orthorhombic La₄MgN₄Zn (Cmmm, No. 65) | r2SCAN meta-GGA | mean interatomic distance between zinc and its 2 nearest neighbouring atoms: 2.060 angstrom
monoclinic CdO₂Sr₂Te₂Zn (Cm, No. 8) | HSE06 hybrid DFT | mean interatomic distance between zinc and its 2 nearest neighbouring atoms: 1.944 angstrom | mean interatomic distance between cadmium and its 2 nearest neighbouring atoms: 2.197 angstrom